Compound, Symmetry, System, Functional, Remark, Surface energy [J m-2]
CoAg2Cu3, P-3m1, "(10-10) surface, 6.9 Å film", DFT (r2SCAN), -, 1.2
(100) SnTe₃ surface, P4/nmm, 4.4 Å film, r2SCAN+SOC, doubtful: it includes the strain energy of another functional's geometry, 0.2
Nb4AuSiC2, P-6m2, "(11-20) surface, 4.8 Å film", DFT (r2SCAN), -, 2.3
(010) NiCrP surface, Pnma, 3.5 Å film, DFT (r2SCAN), not the ground state; doubtful, 1.9
(010) GaZn₃Cu surface, Cmcm, 11.5 Å film, HISS, doubtful: it includes the strain energy of another functional's geometry, 1.0
(001) SnAuPd₃ surface, C2/c, 9.2 Å film, MACE-MPA-0 (machine-learned potential), -, 0.9
(001) NiZrSi surface, P4/nmm, 12.7 Å film, hybrid DFT (HSE06), doubtful: it includes the strain energy of another functional's geometry, 1.7
(110) Hf₄C₃N surface, P4/mmm, 6.9 Å film, hybrid DFT (HSE06), doubtful: it includes the strain energy of another functional's geometry, 1.8
LiAgMoO4, I-4, "(100) surface, 7.6 Å film", DFT (PBEsol), -, 0.3
Sc5CuZn4, P4/mmm, "(101) surface, 9.6 Å film", DFT (PBEsol), -, 1.7
(100) AlScGe surface, P4/nmm, 3.9 Å film, BEEF-vdW, doubtful: it includes the strain energy of another functional's geometry, 1.2
avogadrite (KBF4), Pnma, "(010) surface, 8.2 Å film", DFT (LDA), doubtful: it includes the strain energy of another functional's geometry, 0.3
(010) PdHfSi surface, P2₁/m, 3.9 Å film, DFT (r2SCAN), -, 2.1
(110) CuFeZr₃ surface, C2/m, 9.1 Å film, hybrid DFT (HSE06), doubtful: it includes the strain energy of another functional's geometry, 1.9
(110) ZnRhSb surface, F4̄3m, 12.8 Å film, hybrid DFT (HSE06), doubtful: it includes the strain energy of another functional's geometry, 1.0
(110) Ta₂CN surface, Cmc2₁, 4.1 Å film, mBEEF, doubtful: it includes the strain energy of another functional's geometry, 2.5